First-principles data

At the optB86b-vdW level, a 5-layer stack of WSe2 in AbA BaB AcA BaB AbA stacking (sites lettered from the bottom, anions in capitals) (remark: not checked against measurements; sensitive to the choice of valence shells) shows an interlayer binding energy per van der Waals gap of 25.13 meV/Å^2.

According to LDA, a bilayer of ZrSSe (S-Zr-Se from the bottom) on GaSe sliding from AbbA BaC to AbbA CbA stacking (sites lettered from the bottom, anions in capitals, strained to a common lattice) (remark: not checked against measurements; the LDA lacks long-range dispersion) has an interlayer binding energy (in AbbA CbA stacking) of 11.26 meV/Å².

According to rev-vdW-DF2, a 3-layer GaSe slab stacked AbbA BaaB AbbA from bottom to top (sites lettered from the bottom, anions in capitals) (remark: not checked against measurements; sensitive to the choice of valence shells) has an interlayer binding energy per van der Waals gap of 15.47 meV/Å^2.

At the optB86b-vdW level, monolayer MoS₂ sandwiched between two WS₂ monolayers in the AbA BaB AbA configuration (sites lettered from the bottom, anions in capitals, strained to a common lattice) (remark: not checked against measurements; this method probably binds layers somewhat too strongly) shows an interlayer binding energy per van der Waals gap of 25.35 meV/Å^2.

At the r²SCAN+rVV10 level, SnSSe(S-Sn-Se)/HfSe₂ on sliding AbC AcB → AbC BaC, SnSSe on top and its atoms listed from the bottom (sites lettered from the bottom, anions in capitals, strained to a common lattice) (remark: not checked against measurements) shows an Eb (AbC AcB stacking) of 16.31 meV/Å^2, a sliding barrier out of AbC AcB stacking of 19.18 meV per unit cell, an area-normalised sliding barrier from the AbC AcB stacking of 1.582 meV/Å^2, a sliding barrier out of AbC BaC stacking of 11.25 meV per unit cell and a max. interlayer shear stress τ_max leaving AbC AcB stacking order of 352 MPa.

At the LDA level, 5L MoSe₂ with layer sequence AbA–BcB–CaC–BcB–AbA (bottom to top) (sites lettered from the bottom, anions in capitals) (remark: not checked against measurements; the LDA lacks long-range dispersion) shows an interlayer binding energy per van der Waals gap of 12.87 meV/Å^2.

At the optB86b-vdW level, monolayer BN on a polar monolayer of α-In2Se3-type Al2Se3 (√7×√7 on √3×√3 cells, rotated by 11°, the polar layer strained to fit, the polar layer's dipole away from BN, which lies on its sixfold side) (remark: not checked against measurements; sensitive to the choice of valence shells) shows an Eb of 18.42 meV/Å^2 and a perpendicular distance between facing atomic planes of neighbouring layers of 3.450 Å.

According to optB86b-vdW, the ZrS₂/In₂Te₃ heterobilayer with polar α-In₂Se₃-type In₂Te₃ (2×2 on √3×√3 cells, rotated by 30°, the polar layer strained to fit, the polar layer's dipole away from ZrS2, which lies on its sixfold side) (remark: not checked against measurements; sensitive to the choice of valence shells) has an Eb of 18.28 meV/Å^2 and a perpendicular distance between facing atomic planes of neighbouring layers of 3.280 Å.

According to r²SCAN+rVV10, monolayer H-MoTe2 on a polar monolayer of α-In2Se3-type Ga2Te3 (2×2 on √3×√3 cells, rotated by 30°, the polar layer strained to fit, the polar layer's dipole towards H-MoTe2, which lies on its fourfold side) (remark: not checked against measurements) has an Eb of 14.70 meV/Å^2, a perpendicular distance between facing atomic planes of neighbouring layers of 3.870 Å, an out-of-plane electrostatic potential difference Δφ, vacuum above minus below of 0.827 V and an electron transfer from the polar layer to H-MoTe2 of 1.04 ×10¹² cm⁻².

According to optB86b-vdW, a 5-layer stack of WS2 in AbA BcB AbA CaC AbA stacking (sites lettered from the bottom, anions in capitals) (remark: not checked against measurements; this method probably binds layers somewhat too strongly) has an interlayer binding energy per van der Waals gap of 25.10 meV/Å^2.

According to r²SCAN+rVV10, an antiparallel bilayer of H-WTe2 sliding from AbA BaB to AbA CbC stacking (sites lettered from the bottom, anions in capitals) (remark: not checked against measurements) has an interlayer adhesion energy in AbA BaB stacking of 22.48 meV/Å^2, an activation barrier Ea for lateral sliding from the AbA BaB stacking order of 42.39 meV per unit cell, an areal energy barrier for lateral sliding out of the AbA BaB stacking order of 3.904 meV/Å^2, an activation barrier Ea along the sliding path from AbA CbC stacking of 2.03 meV per unit cell and a maximum interlayer shear stress τ_max (from AbA BaB stacking) of 705 MPa.

At the optB86b-vdW level, 2L-WSe₂ on 1L-MoSe₂ (AbA CaC AbA stacking) (sites lettered from the bottom, anions in capitals, strained to a common lattice) (remark: not checked against measurements; sensitive to the choice of valence shells) shows an interlayer binding energy per van der Waals gap of 24.79 meV/Å^2.

At the optB86b-vdW level, a 5-layer stack of BN in Ab Ba Ac Cb Bc stacking (sites lettered from the bottom, anions in capitals) (remark: not checked against measurements; this method probably binds layers somewhat too strongly) shows an interlayer binding energy per van der Waals gap of 25.44 meV/Å^2.

At the optB86b-vdW level, ZrSSe(Se-Zr-S)/ZrSe₂ on sliding AbC AcB → AbC BaC, ZrSSe on top and its atoms listed from the bottom (sites lettered from the bottom, anions in capitals, strained to a common lattice) (remark: not checked against measurements; sensitive to the choice of valence shells) shows an Eb (AbC AcB stacking) of 21.69 meV/Å^2, a sliding barrier out of AbC AcB stacking of 14.58 meV per unit cell, an area-normalised sliding barrier from the AbC AcB stacking of 1.207 meV/Å^2, a sliding barrier out of AbC BaC stacking of 12.28 meV per unit cell and a max. interlayer shear stress τ_max leaving AbC AcB stacking order of 274 MPa.

According to LDA, a bilayer of GaSe-type GaInSe2 (Se-Ga-In-Se from the bottom) sliding from AbbA BaaB to AbbA CbbC stacking (sites lettered from the bottom, anions in capitals) (remark: not checked against measurements; the LDA lacks long-range dispersion) has an interlayer binding energy (in AbbA CbbC stacking) of 9.61 meV/Å².

At the optB86b-vdW level, 5L MoS₂ (AbA/BcB/CbC/BcB/CaC) (sites lettered from the bottom, anions in capitals) (remark: not checked against measurements; this method probably binds layers somewhat too strongly) shows an interlayer binding energy per van der Waals gap of 25.28 meV/Å^2.

According to optB86b-vdW, a heterostructure of monolayer MoS₂ on polar monolayer CuInP₂Se₆ (2×2 on 1×1 cells, the polar layer strained to fit, the polar layer's dipole away from MoS2, which lies on its side without the Cu) (remark: not checked against measurements; sensitive to the choice of valence shells) has an Eb of 20.41 meV/Å^2 and a perpendicular distance between facing atomic planes of neighbouring layers of 3.340 Å.

At the rev-vdW-DF2 level, 1L-PtS₂ on polar 1L α-In₂Se₃ (2×2 on √3×√3 cells, rotated by 30°, the polar layer strained to fit, the polar layer's dipole towards PtS2, which lies on its fourfold side) (remark: not checked against measurements; sensitive to the choice of valence shells) shows an Eb of 13.66 meV/Å^2 and a perpendicular distance between facing atomic planes of neighbouring layers of 3.270 Å.

At the rev-vdW-DF2 level, a HfSSe/HfSe₂ van der Waals bilayer sliding from AbC AbC to AbC BcA stacking, upper HfSSe layer with S facing HfSe₂, Se facing vacuum and Hf in between (sites lettered from the bottom, anions in capitals, strained to a common lattice) (remark: not checked against measurements; sensitive to the choice of valence shells) shows an interlayer binding energy per unit area in AbC AbC stacking of 19.33 meV/Å^2, a sliding barrier starting from the AbC AbC stacking configuration of 31.48 meV per unit cell, an energy barrier per unit area for interlayer sliding away from AbC AbC stacking of 2.650 meV/Å^2, a ΔE_slide out of AbC BcA stacking of 2.97 meV per unit cell and a peak interlayer shear stress (AbC AbC start) of 481 MPa.

At the LDA level, a bilayer of GaSe-type In2SeTe (Se-In-In-Te from the bottom) sliding from AbbA BccB to AbbA CaaC stacking (sites lettered from the bottom, anions in capitals) (remark: not checked against measurements; the LDA lacks long-range dispersion) shows an interlayer binding energy (in AbbA BccB stacking) of 11.12 meV/Å².

At the LDA level, a parallel bilayer of CdI2-type ZnBr2 sliding from AbC AbC to AbC BcA stacking (sites lettered from the bottom, anions in capitals) (remark: not checked against measurements; the LDA lacks long-range dispersion) shows an interlayer binding energy per unit area in AbC AbC stacking of 7.59 meV/Å^2.

At the LDA level, a bilayer of MoSSe (Se-Mo-S from the bottom) on MoSSe (S-Mo-Se from the bottom) sliding from AbA BcB to AbA CaC stacking (at +2% biaxial strain, sites lettered from the bottom, anions in capitals) (remark: not checked against measurements; the LDA lacks long-range dispersion) shows an Eb of 12.78 meV/Å^2.

At the optB86b-vdW level, 4-layer GaS with AbbA BccB CbbC BccB stacking (sites lettered from the bottom, anions in capitals) (remark: not checked against measurements; this method probably binds layers somewhat too strongly) shows an interlayer binding energy per van der Waals gap of 19.19 meV/Å^2.

At the LDA level, a parallel bilayer of CdI2-type ZnBr2 on PtSe2 sliding from AbC AbC to AbC BcA stacking (sites lettered from the bottom, anions in capitals, strained to a common lattice) (remark: not checked against measurements; the LDA lacks long-range dispersion) shows an interlayer binding energy (in AbC BcA stacking) of 9.52 meV/Å².

At the rev-vdW-DF2 level, a bilayer of GaSe-type Ga2SSe (S-Ga-Ga-Se from the bottom) on GaSe-type Ga2SSe (Se-Ga-Ga-S from the bottom) sliding from AbbA BaaB to AbbA CbbC stacking (sites lettered from the bottom, anions in capitals) (remark: not checked against measurements; sensitive to the choice of valence shells) shows an interlayer binding energy (in AbbA CbbC stacking) of 15.63 meV/Å², a ΔE_slide from AbbA CbbC stacking of 17.15 meV per unit cell, a sliding barrier per area (out of AbbA CbbC stacking) of 1.453 meV/Å², a per-cell sliding energy barrier out of AbbA BaaB stacking of 13.13 meV per unit cell and a peak interlayer shear stress (out of AbbA CbbC stacking) of 345 MPa.

At the r²SCAN+rVV10 level, ZrSSe(Se-Zr-S)/PtSe₂ on sliding AbC AcB → AbC BaC, ZrSSe on top and its atoms listed from the bottom (sites lettered from the bottom, anions in capitals, strained to a common lattice) (remark: not checked against measurements) shows an Eb (AbC BaC stacking) of 18.67 meV/Å^2, a sliding barrier out of AbC BaC stacking of 25.21 meV per unit cell, an area-normalised sliding barrier from the AbC BaC stacking of 2.117 meV/Å^2, a sliding barrier out of AbC AcB stacking of 8.86 meV per unit cell and a max. interlayer shear stress τ_max leaving AbC BaC stacking order of 428 MPa.

At the r²SCAN+rVV10 level, a ZrSSe/SnSe₂ van der Waals bilayer sliding from AbC AbC to AbC BcA stacking, upper ZrSSe layer with S facing SnSe₂, Se facing vacuum and Zr in between (sites lettered from the bottom, anions in capitals, strained to a common lattice) (remark: not checked against measurements) shows an interlayer binding energy per unit area in AbC AbC stacking of 16.30 meV/Å^2, a sliding barrier starting from the AbC AbC stacking configuration of 20.85 meV per unit cell, an energy barrier per unit area for interlayer sliding away from AbC AbC stacking of 1.691 meV/Å^2, a ΔE_slide out of AbC BcA stacking of 6.70 meV per unit cell and a peak interlayer shear stress (AbC AbC start) of 334 MPa.

At the rev-vdW-DF2 level, a bilayer of ZrSSe (S-Zr-Se from the bottom) on SnS2 sliding from AbC AcB to AbC BaC stacking (sites lettered from the bottom, anions in capitals, strained to a common lattice) (remark: not checked against measurements; sensitive to the choice of valence shells) shows an Eb (AbC BaC stacking) of 18.10 meV/Å^2, a sliding barrier out of AbC BaC stacking of 23.48 meV per unit cell, an area-normalised sliding barrier from the AbC BaC stacking of 1.986 meV/Å^2, a sliding barrier out of AbC AcB stacking of 7.65 meV per unit cell and a max. interlayer shear stress τ_max leaving AbC BaC stacking order of 409 MPa.

At the rev-vdW-DF2 level, a heterostructure of monolayer ZrS₂ on polar monolayer CuInP₂Se₆ (√3×√3 on 1×1 cells, rotated by 30°, the polar layer strained to fit, the polar layer's dipole away from ZrS2, which lies on its side without the Cu) (remark: not checked against measurements; sensitive to the choice of valence shells) shows an Eb of 19.36 meV/Å^2 and a perpendicular distance between facing atomic planes of neighbouring layers of 3.030 Å.

According to optB86b-vdW, a bilayer of H-WSeTe (Te-W-Se from the bottom) on H-WSeTe (Se-W-Te from the bottom) sliding from AbA BaB to AbA CbC stacking (sites lettered from the bottom, anions in capitals) (remark: not checked against measurements; sensitive to the choice of valence shells) has an interlayer adhesion energy in AbA BaB stacking of 26.52 meV/Å^2, an activation barrier Ea for lateral sliding from the AbA BaB stacking order of 52.48 meV per unit cell, an areal energy barrier for lateral sliding out of the AbA BaB stacking order of 5.210 meV/Å^2, an activation barrier Ea along the sliding path from AbA CbC stacking of 0.56 meV per unit cell and a maximum interlayer shear stress τ_max (from AbA BaB stacking) of 925 MPa.